Simulation summary

Formula & Case & Method & Remark & Result \\
\hline
Cu(111) surface with a 2,4-pentanedionate adlayer & 1.41 nm² cell, acac: acetylacetonate & r²SCAN+rVV10//rev-vdW-DF2 & not checked against measurements & adlayer energy of formation normalized per adsorbate, 5.0 adsorbates per nm², reference gases CH$_4$, H$_2$O and H$_2$ 5.89 eV \\
adlayer of iPr-amd on Al/Co-terminated CoAl(110) & 1.6 nm² cell, iPr-amd: N,N'-diisopropylacetamidinate & RPBE//rev-vdW-DF2 & not checked against measurements & adlayer energy of formation normalized per adsorbate, 1.3 adsorbates per nm², reference gases CH$_4$, NH$_3$ and H$_2$ 9.03 eV; adlayer energy of formation normalized per adsorbate, 1.9 adsorbates per nm², reference gases CH$_4$, NH$_3$ and H$_2$ 9.50 eV \\
Ti$_5$Si$_3$(0001) slab with Si/Ti termination and an adsorbed layer of Si atoms & surface cell area 1.44 nm² & optB88-vdW//rev-vdW-DF2 & not checked against measurements; lies above a mixture of thinner and denser layers in rev-vdW-DF2; its magnetic state may differ from rev-vdW-DF2's; the program warned about an electronic state & mean formation energy per adsorbate at 8.3 per nm², against SiH$_4$(g) and H$_2$(g) -0.21 eV; mean formation energy per adsorbate at 10.4 per nm², against SiH$_4$(g) and H$_2$(g) -0.20 eV; mean formation energy per adsorbate at 12.5 per nm², against SiH$_4$(g) and H$_2$(g) -0.17 eV \\
N/RhSi(011) with Si termination (MnP-type, b < a < c setting) & surface cell area 1.58 nm² & optB88-vdW//rev-vdW-DF2 & not checked against measurements; the surface itself rearranges; at best metastable in rev-vdW-DF2; lies above a mixture of thinner and denser layers in rev-vdW-DF2 & E$_f$ per adsorbate at 7.6 nm⁻² (average, referenced to N$_2$(g)) 0.47 eV \\